Relaxed structures from a DFT study of these cases:
- an O vacancy with added F near the interface of monoclinic HfO2(001) on amorphous SiO2
- an O vacancy near the interface of monoclinic HfO2(001) on amorphous SiO2

They can include metastable forms and reference structures, such as a clean host or a free molecule. Learned potentials proposed many of the starting structures, and made any amorphous part.

A periodic cell (FHf50O177Si39, charge -1), relaxed in HSE06:
267
Lattice="11.4649 0 0 0.1224 11.5557 0 0 0 26.6217" pbc="T T T"
O 0.474 4.114 -0.003
O 10.249 1.927 0.136
O 1.179 6.696 0.141
O 7.9 8.857 0.082
O 3.79 10.998 0.068
O 6.208 4.231 0.338
O 9.641 5.346 0.477
O 0.624 9.306 0.513
O 5.41 7.123 0.598
O 7.415 0.212 0.661
F 2.837 2.601 0.835
Hf 3.534 6.686 0.79
Hf 0.822 2.133 1.003
Hf 10.012 9.044 0.987
Hf 5.611 11.504 0.967
Hf 7.834 4.477 1.255
Hf 9.086 0.781 1.403
Hf 2.503 10.082 1.428
Hf 4.806 3.274 1.454
Hf 0.145 5.54 1.547
Hf 6.811 7.947 1.621
O 1.297 0.287 1.715
O 8.277 2.664 1.877
O 3.755 4.99 1.897
O 5.939 9.702 1.93
O 10.646 7.348 1.976
O 5.527 1.484 2.44
O 7.752 6.168 2.43
O 10.148 10.688 2.398
O 0.942 3.776 2.489
O 3.325 8.391 2.508
O 10.889 1.717 2.674
O 8.625 8.658 2.7
O 3.982 11.021 2.716
O 1.684 6.285 2.78
O 6.349 4.025 2.858
O 10.307 5.085 3.172
O 1.317 9.751 3.237
O 8.152 0.542 3.327
O 3.643 2.894 3.323
O 5.874 7.542 3.442
Hf 0.39 11.549 3.585
Hf 7.194 2.299 3.731
Hf 2.632 4.633 3.681
Hf 9.523 6.959 3.668
Hf 4.862 9.331 3.715
Hf 3.994 1.071 4.066
Hf 10.924 3.321 4.076
Hf 1.796 7.95 4.063
Hf 8.691 10.282 4.092
Hf 6.322 5.691 4.174
O 1.974 0.787 4.399
O 8.915 3.029 4.508
O 4.346 5.369 4.533
O 11.249 7.564 4.532
O 6.677 9.995 4.481
O 10.579 10.553 5.022
O 5.887 1.305 5.077
O 1.331 3.614 5.083
O 8.232 5.931 5.095
O 3.659 8.235 5.129
O 11.18 1.462 5.307
O 4.39 10.707 5.329
O 6.652 3.762 5.402
O 2.08 6.063 5.392
O 8.982 8.377 5.361
O 10.539 4.397 5.907
O 1.39 8.962 5.89
O 8.307 11.278 5.934
O 3.62 2.018 5.951
O 5.978 6.612 6.046
Hf 1.607 1.736 6.268
Hf 8.541 4.056 6.321
Hf 10.886 8.62 6.309
Hf 6.301 10.956 6.284
Hf 3.944 6.352 6.36
Hf 9.934 0.414 6.679
Hf 5.35 2.751 6.73
Hf 3.122 9.648 6.715
Hf 0.79 5.061 6.757
Hf 7.727 7.348 6.772
O 2.145 11.433 7.026
O 9.002 2.235 7.128
O 6.746 9.123 7.112
O 4.401 4.537 7.157
O 11.335 6.855 7.219
O 10.902 10.278 7.624
O 6.236 1.046 7.674
O 1.672 3.357 7.704
O 8.596 5.66 7.75
O 4.02 7.966 7.754
O 0.126 1.292 7.934
O 4.806 10.522 7.919
O 7.056 3.622 7.996
O 2.47 5.919 8.029
O 9.378 8.193 8.028
O 8.858 0.082 8.511
O 2.022 9.297 8.49
O 4.316 2.44 8.557
O 11.164 4.7 8.595
O 6.688 7.031 8.675
Hf 7.937 1.867 8.891
Hf 5.69 8.804 8.924
Hf 1.107 11.108 8.854
Hf 3.343 4.211 8.964
Hf 10.25 6.51 9.047
Hf 4.727 0.594 9.278
Hf 9.393 9.834 9.341
Hf 0.178 2.895 9.358
Hf 7.12 5.202 9.417
Hf 2.507 7.555 9.434
O 2.725 0.262 9.652
O 7.409 9.537 9.731
O 9.66 2.435 9.87
O 5.115 4.897 9.865
O 0.544 7.101 9.909
O 11.269 10.131 10.187
O 6.608 0.842 10.258
O 2.034 3.18 10.3
O 8.977 5.365 10.372
O 4.439 7.737 10.382
O 0.483 0.99 10.537
O 7.355 3.29 10.53
O 5.155 10.23 10.505
O 2.848 5.6 10.63
O 9.706 7.901 10.733
O 4.336 1.614 11.07
O 2.123 8.832 11.093
O 8.987 10.951 11.134
O 11.268 3.88 11.242
Hf 2.338 1.214 11.511
O 6.732 6.129 11.524
Hf 9.231 3.631 11.572
Hf 4.727 5.93 11.617
Hf 7.076 10.466 11.596
Hf 0.123 8.247 11.694
Hf 6.145 2.204 11.789
Hf 10.773 11.533 11.819
Hf 3.861 9.469 11.882
Hf 1.567 4.595 12.022
O 3.023 11.139 12.332
Hf 8.414 7.043 12.399
O 7.538 8.774 12.386
O 5.023 3.864 12.488
O 1.468 6.874 12.565
O 11.042 9.837 12.695
O 9.649 1.648 12.792
O 2.557 2.896 12.841
O 7.216 0.674 12.875
O 7.631 3.073 13.038
O 4.009 7.721 12.994
O 9.354 4.958 13.072
O 5.454 10.517 13.085
O 0.701 0.664 13.151
O 10.488 7.082 13.193
O 3.296 5.4 13.268
Si 4.01 3.117 13.54
O 4.795 1.613 13.6
Si 8.262 1.705 13.639
O 0.478 4.782 13.644
Si 2.722 6.891 13.581
Si 10.592 5.584 13.929
Si 5.035 0.064 14.232
O 1.611 9.841 14.272
O 8.041 6.936 14.379
Si 0.828 11.295 14.466
O 10.78 11.024 15.038
O 3.906 3.528 15.055
O 2.304 7.422 15.055
O 3.916 11.107 15.086
O 8.207 1.677 15.263
O 6.146 0.248 15.378
O 10.399 5.367 15.526
Si 1.624 8.817 15.537
O 8.971 9.099 15.545
O 1.495 0.412 15.734
Si 8.217 7.666 15.787
O 11.546 8.673 15.973
Si 10.349 9.783 15.998
Si 6.896 1.386 16.226
Si 2.896 11.151 16.32
O 6.015 2.747 16.42
Si 4.622 3.591 16.488
O 6.785 7.881 16.485
O 2.475 9.611 16.677
O 4.783 5.166 16.79
O 9.031 6.884 16.977
Si 10.249 5.836 17.062
O 3.561 2.972 17.518
O 10.195 10.354 17.481
O 3.397 0.338 17.599
O 0.146 6.554 17.551
O 7.195 0.776 17.689
O 4.569 7.703 17.676
Si 4.183 6.146 17.94
Si 6.074 8.311 17.855
O 6.301 9.898 17.96
O 2.6 5.996 18.104
O 10.005 4.677 18.207
Si 3.101 1.718 18.408
O 1.523 1.774 18.715
Si 7.027 11.111 18.746
Si 1.185 6.373 18.764
Si 10.06 10.62 19.052
O 4.912 5.646 19.286
O 6.59 7.671 19.266
O 10.758 0.403 19.397
O 8.473 10.734 19.384
O 1.311 7.729 19.61
O 4.012 1.776 19.724
Si 10.683 4.398 19.687
O 0.627 5.197 19.72
Si 0.383 1.502 19.839
O 10.736 9.404 19.879
O 5.976 11.467 19.909
O 10.995 2.853 19.989
Si 6.065 6.396 20.122
O 7.307 5.41 20.35
O 1.792 10.14 20.422
Si 0.705 8.933 20.476
Si 4.819 0.822 20.75
O 9.749 4.897 20.908
O 1.168 1.022 21.184
O 5.366 6.758 21.549
O 3.765 11.542 21.515
Si 8.286 4.99 21.567
Si 2.163 11.246 21.564
O 5.798 1.685 21.683
O 0.497 8.498 22.021
O 5.311 4.162 22.081
O 7.798 3.548 22.167
Si 6.31 2.964 22.521
Si 5 5.633 22.665
O 8.21 6.187 22.681
O 1.637 10.628 22.974
O 3.504 5.595 23.2
Si 0.684 9.359 23.383
O 5.948 5.878 23.948
O 10.72 9.867 23.912
Si 7.348 6.645 23.994
O 6.221 2.542 24.08
O 1.555 4.455 24.23
O 7.067 8.216 24.222
O 10.001 0.756 24.335
O 4.396 0.619 24.417
O 10.753 3.159 24.439
Si 3.111 4.71 24.517
O 8.245 10.441 24.502
O 3.828 3.262 24.634
O 1.236 8.405 24.56
O 10.757 5.676 24.727
Si 9.774 10.812 24.799
Si 4.886 2.062 24.914
Si 0.186 4.367 25.015
Si 4.212 10.59 24.96
Si 10.868 1.763 25.226
O 8.156 6.122 25.292
Si 7.254 9.44 25.285
O 0.912 1.473 25.694
O 5.901 10.245 25.682
O 3.441 5.557 25.825
Si 9.695 6.298 25.753
O 10.15 7.802 26.005
Si 1.315 8.188 26.15
O 9.965 10.765 26.415
O 5.152 1.861 26.518
O 2.86 8.518 26.602

A periodic cell (FHf50O177Si39, charge -2, net moment 1 μB), relaxed in HSE06:
267
Lattice="11.4649 0 0 0.1224 11.5557 0 0 0 26.6217" pbc="T T T"
O 2.82 8.648 0.022
O 10.475 1.845 0.128
O 7.951 8.78 0.092
O 1.128 6.796 0.174
O 3.548 11.351 0.226
O 6.11 4.299 0.363
O 9.789 5.483 0.471
O 5.373 7.162 0.587
O 0.571 9.374 0.586
O 7.445 0.311 0.673
Hf 5.657 11.421 0.724
F 2.858 2.713 0.842
Hf 7.952 4.341 0.82
Hf 3.506 6.795 0.878
Hf 0.847 2.176 1.038
Hf 9.981 9.063 0.982
Hf 9.125 0.797 1.45
Hf 4.817 3.264 1.469
Hf 0.167 5.578 1.539
Hf 2.443 10.113 1.524
Hf 6.815 7.89 1.613
O 1.24 0.324 1.786
O 8.297 2.706 1.886
O 3.715 5.01 1.862
O 5.904 9.696 1.899
O 10.648 7.395 1.984
O 7.767 6.092 2.328
O 5.487 1.429 2.421
O 10.138 10.679 2.429
O 0.943 3.769 2.474
O 3.292 8.362 2.529
O 10.854 1.731 2.713
O 8.596 8.662 2.705
O 1.677 6.297 2.797
O 3.893 10.944 2.818
O 6.213 3.957 2.913
O 10.363 5.113 3.183
O 8.159 0.546 3.33
O 3.592 2.876 3.324
O 1.283 9.756 3.291
O 5.878 7.513 3.422
Hf 0.243 0.016 3.631
Hf 9.493 6.945 3.625
Hf 7.167 2.312 3.689
Hf 2.644 4.63 3.661
Hf 4.874 9.324 3.703
Hf 4.008 1.052 4.032
Hf 10.903 3.343 4.075
Hf 6.342 5.636 4.095
Hf 1.772 7.942 4.088
Hf 8.68 10.279 4.089
O 1.966 0.79 4.419
O 8.904 3.032 4.512
O 4.343 5.379 4.514
O 11.223 7.557 4.543
O 6.674 9.991 4.481
O 10.562 10.542 5.05
O 5.886 1.302 5.074
O 1.319 3.62 5.084
O 8.227 5.914 5.068
O 3.652 8.236 5.134
O 11.172 1.456 5.324
O 6.651 3.76 5.412
O 2.077 6.066 5.397
O 8.959 8.37 5.358
O 4.403 10.697 5.354
O 3.623 2.016 5.947
O 10.532 4.397 5.919
O 1.379 8.951 5.918
O 8.301 11.278 5.941
O 5.982 6.602 6.018
Hf 1.616 1.738 6.255
Hf 8.533 4.052 6.307
Hf 3.961 6.352 6.33
Hf 10.864 8.615 6.301
Hf 6.297 10.96 6.279
Hf 9.927 0.41 6.682
Hf 5.348 2.745 6.71
Hf 0.792 5.061 6.743
Hf 7.709 7.338 6.741
Hf 3.124 9.646 6.707
O 2.145 11.433 7.033
O 9.003 2.235 7.137
O 4.396 4.533 7.148
O 6.739 9.119 7.11
O 11.329 6.85 7.221
O 10.897 10.277 7.638
O 6.236 1.05 7.676
O 1.673 3.364 7.706
O 8.592 5.664 7.748
O 4.023 7.966 7.753
O 0.127 1.294 7.942
O 4.807 10.523 7.93
O 7.056 3.624 7.998
O 2.469 5.924 8.025
O 9.375 8.194 8.024
O 8.854 0.083 8.52
O 2.03 9.3 8.498
O 4.313 2.438 8.556
O 11.16 4.7 8.601
O 6.678 7.026 8.668
Hf 1.109 11.108 8.845
Hf 7.938 1.871 8.884
Hf 3.34 4.211 8.943
Hf 5.691 8.803 8.912
Hf 10.252 6.512 9.029
Hf 4.729 0.595 9.269
Hf 0.179 2.895 9.348
Hf 9.396 9.831 9.33
Hf 7.123 5.202 9.4
Hf 2.51 7.553 9.414
O 2.728 0.255 9.661
O 7.412 9.528 9.734
O 9.661 2.437 9.881
O 5.118 4.903 9.851
O 0.543 7.112 9.9
O 11.268 10.128 10.19
O 6.609 0.838 10.256
O 2.034 3.176 10.3
O 8.974 5.38 10.391
O 4.435 7.735 10.381
O 0.485 0.991 10.536
O 7.357 3.292 10.525
O 5.16 10.225 10.506
O 2.845 5.596 10.614
O 9.708 7.907 10.73
O 4.339 1.611 11.07
O 2.122 8.844 11.088
O 8.984 10.952 11.133
O 11.271 3.888 11.243
Hf 2.341 1.213 11.503
O 6.733 6.136 11.525
Hf 9.237 3.644 11.57
Hf 4.73 5.936 11.59
Hf 7.08 10.457 11.59
Hf 0.129 8.259 11.677
Hf 6.15 2.203 11.772
Hf 10.768 11.538 11.804
Hf 3.854 9.476 11.874
Hf 1.572 4.597 12.003
Hf 8.429 7.037 12.374
O 7.556 8.768 12.392
O 3.032 11.149 12.351
O 5.026 3.86 12.458
O 1.472 6.879 12.543
O 11.043 9.847 12.693
O 9.651 1.651 12.793
O 2.556 2.899 12.839
O 7.215 0.679 12.873
O 7.628 3.082 13.029
O 4.004 7.744 13.002
O 0.694 0.656 13.144
O 9.387 4.936 13.104
O 5.466 10.516 13.08
O 3.309 5.41 13.236
O 10.5 7.081 13.18
Si 4.017 3.123 13.514
O 4.78 1.612 13.603
Si 8.26 1.715 13.626
O 0.509 4.792 13.648
Si 2.723 6.892 13.56
Si 10.624 5.595 13.937
Si 5.026 0.062 14.219
O 1.601 9.808 14.256
O 8.068 6.909 14.366
Si 0.813 11.262 14.437
O 3.957 3.592 15.014
O 2.287 7.388 15.046
O 10.769 11.001 15.027
O 3.92 11.062 15.072
O 8.197 1.699 15.252
O 6.125 0.27 15.375
Si 1.604 8.781 15.518
O 10.489 5.431 15.555
O 8.945 9.087 15.555
O 1.488 0.376 15.707
Si 8.216 7.635 15.773
O 11.523 8.639 15.946
Si 10.336 9.76 15.983
Si 6.889 1.405 16.21
Si 2.883 11.108 16.288
O 6.003 2.761 16.443
Si 4.606 3.604 16.473
O 6.767 7.803 16.454
O 2.453 9.574 16.661
O 4.732 5.166 16.843
O 9.029 6.878 16.982
Si 10.279 5.871 17.095
O 3.494 2.943 17.421
O 10.207 10.34 17.465
O 3.377 0.299 17.568
O 7.223 0.774 17.656
O 0.125 6.628 17.674
O 4.574 7.71 17.703
Si 6.099 8.28 17.829
O 6.371 9.862 17.882
Si 4.166 6.163 17.994
O 10.024 4.685 18.215
O 2.584 6.059 18.205
Si 3.071 1.697 18.334
O 1.499 1.754 18.661
Si 7.053 11.089 18.683
Si 1.165 6.397 18.884
Si 10.068 10.602 19.035
O 6.636 7.654 19.241
O 4.923 5.665 19.325
O 10.77 0.375 19.397
O 8.482 10.728 19.361
O 4.011 1.784 19.625
Si 10.676 4.37 19.701
Si 0.392 1.483 19.815
O 0.624 5.159 19.766
O 1.269 7.683 19.836
O 5.956 11.421 19.804
O 10.732 9.385 19.858
O 10.986 2.82 19.966
Si 6.11 6.4 20.128
O 7.332 5.389 20.357
O 1.796 10.144 20.428
Si 4.851 0.836 20.627
Si 0.666 8.979 20.572
O 9.738 4.822 20.936
O 1.216 1.032 21.145
O 3.71 0.013 21.444
O 5.871 1.735 21.464
Si 2.238 11.273 21.527
Si 8.281 4.971 21.602
O 5.46 6.781 21.567
O 5.217 4.159 22.049
O 0.357 8.749 22.14
O 7.723 3.566 22.236
Si 6.219 2.95 22.46
Si 5.029 5.649 22.658
O 8.256 6.183 22.696
O 1.85 10.677 22.974
O 3.527 5.777 23.159
Si 0.698 9.627 23.477
O 5.959 2.336 23.926
O 6.021 5.761 23.928
Si 7.379 6.607 24.02
O 10.891 10.47 23.971
O 1.622 4.483 24.184
O 6.996 8.148 24.25
O 10.903 3.062 24.439
O 9.311 1.036 24.543
Si 3.111 4.988 24.531
O 8.344 10.24 24.467
O 3.552 1.142 24.576
O 1.166 8.584 24.608
O 10.813 5.645 24.691
O 4.012 3.695 24.84
Si 4.687 2.238 24.943
Si 9.674 11.03 24.875
Si 0.26 4.339 24.986
Si 9.756 2.362 25.338
O 8.238 6.155 25.314
Si 7.265 9.377 25.302
Si 2.401 0.507 25.647
O 3.297 5.965 25.749
Si 9.807 6.366 25.718
O 5.989 10.228 25.736
O 8.588 3.333 25.8
O 10.24 7.886 25.92
Si 1.276 8.297 26.192
O 5.172 1.866 26.452
O 9.908 10.847 26.472
O 0.551 4.097 26.584

A periodic cell (FHf50O177Si39, charge -3), relaxed in HSE06:
267
Lattice="11.4649 0 0 0.1224 11.5557 0 0 0 26.6217" pbc="T T T"
O 10.486 1.85 0.104
O 1.129 6.778 0.145
O 7.952 8.794 0.097
O 6.115 4.33 0.367
O 3.662 11.507 0.398
O 9.787 5.479 0.467
O 5.403 7.192 0.547
O 7.492 0.369 0.637
O 0.562 9.31 0.603
Hf 5.698 11.447 0.73
F 2.878 2.904 0.797
Hf 7.957 4.344 0.818
Hf 0.899 2.186 0.938
Hf 3.547 6.804 0.869
Hf 9.995 9.059 0.979
Hf 9.162 0.809 1.45
Hf 2.438 10.168 1.418
Hf 4.825 3.272 1.453
Hf 0.177 5.573 1.523
Hf 6.824 7.903 1.617
O 1.236 0.354 1.787
O 8.313 2.719 1.893
O 3.782 5.061 1.917
O 5.932 9.717 1.913
O 10.641 7.377 1.977
O 7.773 6.098 2.329
O 5.514 1.442 2.421
O 10.142 10.673 2.427
O 0.965 3.786 2.467
O 3.309 8.357 2.505
O 10.833 1.723 2.732
O 8.604 8.658 2.711
O 1.673 6.303 2.791
O 6.227 3.959 2.915
O 3.874 10.932 2.87
O 10.361 5.103 3.174
O 8.153 0.538 3.32
O 3.583 2.865 3.297
O 1.291 9.764 3.255
O 5.867 7.503 3.407
Hf 0.26 0.016 3.61
Hf 2.65 4.634 3.64
Hf 9.499 6.933 3.615
Hf 7.174 2.309 3.679
Hf 4.859 9.33 3.687
Hf 4.01 1.05 4.018
Hf 10.918 3.333 4.048
Hf 1.781 7.969 4.042
Hf 6.34 5.638 4.085
Hf 8.683 10.28 4.079
O 1.97 0.792 4.431
O 8.912 3.027 4.517
O 4.353 5.351 4.542
O 11.229 7.565 4.531
O 6.677 9.979 4.491
O 10.562 10.541 5.047
O 5.888 1.299 5.075
O 1.323 3.614 5.084
O 8.224 5.911 5.068
O 3.648 8.233 5.126
O 11.178 1.456 5.336
O 6.656 3.756 5.417
O 2.08 6.061 5.392
O 8.963 8.366 5.364
O 4.41 10.692 5.374
O 3.627 2.029 5.942
O 10.537 4.405 5.911
O 1.383 8.969 5.897
O 8.306 11.287 5.936
O 5.983 6.617 6.015
Hf 1.621 1.742 6.245
Hf 8.544 4.05 6.291
Hf 3.961 6.351 6.318
Hf 10.875 8.618 6.28
Hf 6.302 10.959 6.269
Hf 9.934 0.41 6.668
Hf 5.351 2.745 6.701
Hf 0.796 5.061 6.723
Hf 7.713 7.339 6.732
Hf 3.126 9.645 6.695
O 2.155 11.437 7.043
O 9.014 2.238 7.145
O 6.752 9.123 7.123
O 4.408 4.539 7.162
O 11.333 6.852 7.216
O 10.901 10.281 7.635
O 6.24 1.055 7.679
O 1.676 3.372 7.71
O 8.596 5.667 7.748
O 4.025 7.971 7.753
O 0.132 1.296 7.949
O 4.814 10.523 7.939
O 7.062 3.626 8.001
O 2.471 5.928 8.023
O 9.379 8.195 8.029
O 8.852 0.08 8.517
O 2.023 9.295 8.491
O 4.31 2.434 8.557
O 11.158 4.699 8.599
O 6.676 7.023 8.671
Hf 1.112 11.107 8.837
Hf 7.942 1.87 8.875
Hf 3.341 4.211 8.933
Hf 5.694 8.803 8.906
Hf 10.256 6.512 9.016
Hf 4.733 0.594 9.263
Hf 0.181 2.897 9.341
Hf 9.396 9.834 9.319
Hf 7.129 5.199 9.387
Hf 2.511 7.553 9.401
O 2.732 0.244 9.671
O 7.417 9.519 9.743
O 9.665 2.433 9.89
O 5.124 4.901 9.856
O 0.544 7.117 9.897
O 11.264 10.126 10.188
O 6.61 0.835 10.256
O 2.034 3.171 10.303
O 8.972 5.38 10.393
O 4.431 7.731 10.385
O 0.488 0.989 10.537
O 7.359 3.292 10.525
O 5.164 10.221 10.51
O 2.843 5.591 10.608
O 9.709 7.901 10.74
O 4.342 1.608 11.075
O 2.118 8.853 11.084
O 8.983 10.956 11.131
O 11.271 3.894 11.244
Hf 2.344 1.21 11.498
O 6.733 6.145 11.539
Hf 9.238 3.649 11.565
Hf 4.734 5.937 11.578
Hf 7.082 10.453 11.587
Hf 0.128 8.264 11.669
Hf 6.154 2.202 11.765
Hf 10.766 11.542 11.795
Hf 3.848 9.479 11.868
Hf 1.574 4.595 11.995
Hf 8.435 7.04 12.372
O 7.57 8.774 12.407
O 3.035 11.153 12.366
O 5.028 3.855 12.455
O 1.471 6.88 12.53
O 11.046 9.854 12.692
O 9.652 1.649 12.8
O 2.556 2.898 12.841
O 7.213 0.68 12.874
O 7.629 3.084 13.03
O 3.994 7.762 13.014
O 0.688 0.652 13.145
O 9.394 4.936 13.11
O 5.468 10.511 13.08
O 3.313 5.417 13.226
O 10.506 7.085 13.191
Si 4.02 3.118 13.508
O 4.777 1.608 13.61
Si 8.257 1.715 13.624
Si 2.718 6.894 13.551
O 0.518 4.796 13.651
Si 10.632 5.597 13.94
Si 5.019 0.054 14.214
O 1.59 9.791 14.253
O 8.077 6.912 14.375
Si 0.8 11.246 14.426
O 3.971 3.607 15.002
O 2.266 7.37 15.041
O 10.757 10.992 15.026
O 3.915 11.05 15.069
O 8.185 1.697 15.253
O 6.118 0.256 15.374
Si 1.59 8.764 15.514
O 10.498 5.43 15.563
O 8.929 9.093 15.591
O 1.477 0.353 15.701
Si 8.214 7.63 15.784
O 11.509 8.633 15.951
Si 10.33 9.762 15.995
Si 6.88 1.39 16.209
Si 2.873 11.086 16.279
O 5.987 2.74 16.456
Si 4.593 3.588 16.471
O 6.762 7.774 16.468
O 2.448 9.552 16.653
O 4.721 5.142 16.869
O 9.034 6.875 16.991
Si 10.285 5.871 17.102
O 3.459 2.913 17.386
O 10.227 10.359 17.474
O 3.362 0.273 17.563
O 7.224 0.753 17.65
O 0.129 6.63 17.683
O 4.568 7.69 17.714
Si 6.094 8.258 17.841
O 6.369 9.841 17.884
Si 4.158 6.144 18.015
O 10.026 4.69 18.228
O 2.576 6.04 18.228
Si 3.053 1.675 18.318
O 1.485 1.729 18.657
Si 7.049 11.072 18.681
Si 1.161 6.408 18.903
Si 10.069 10.604 19.047
O 4.914 5.652 19.346
O 6.627 7.638 19.255
O 10.748 0.386 19.429
O 8.478 10.709 19.358
O 4.008 1.778 19.594
Si 10.666 4.379 19.721
Si 0.389 1.484 19.83
O 0.601 5.19 19.8
O 1.286 7.707 19.833
O 5.948 11.41 19.794
O 10.743 9.388 19.861
O 11 2.832 19.969
Si 6.099 6.388 20.152
O 7.32 5.377 20.379
O 1.802 10.17 20.429
Si 4.852 0.845 20.608
Si 0.681 8.998 20.583
O 9.715 4.803 20.954
O 1.22 1.047 21.156
O 3.716 0.035 21.44
O 5.882 1.766 21.403
Si 2.245 11.288 21.543
Si 8.261 4.957 21.634
O 5.446 6.779 21.584
O 5.201 4.163 22.059
O 0.377 8.768 22.145
O 7.697 3.559 22.272
Si 6.187 2.937 22.47
Si 5.011 5.648 22.68
O 8.238 6.177 22.715
O 1.866 10.685 22.982
O 3.512 5.792 23.178
Si 0.717 9.638 23.499
O 5.884 2.257 23.89
O 6.004 5.76 23.946
Si 7.361 6.607 24.043
O 10.896 10.478 23.958
O 1.58 4.526 24.147
O 6.991 8.152 24.256
O 10.875 3.071 24.409
O 9.308 1.031 24.533
Si 3.084 4.956 24.527
O 8.358 10.23 24.466
O 3.501 1.031 24.623
O 1.149 8.547 24.595
O 3.945 3.623 24.734
O 10.765 5.648 24.665
Si 4.608 2.164 24.929
Si 9.685 11.028 24.876
Si 0.227 4.352 24.958
Si 9.746 2.361 25.327
O 8.21 6.149 25.337
Si 7.269 9.385 25.307
Si 9.787 6.367 25.719
O 5.999 10.245 25.732
Si 2.349 0.444 25.798
O 8.579 3.331 25.793
O 3.317 5.869 25.786
O 10.209 7.886 25.91
Si 1.295 8.286 26.182
O 5.181 1.905 26.431
O 0.529 4.112 26.55
O 9.934 10.843 26.468
O 2.845 8.615 26.609
